Computed values

the cyclic adsorbate cyclo[C(CHCH2)CHCHCHCHCH] on a Mo(321) slab was studied in rev-vdW-DF2, where its minimum adsorbate–surface C–Mo distance equals 2.21 angstrom and its maximum C–C bond distance in the adsorbate equals 1.48 angstrom.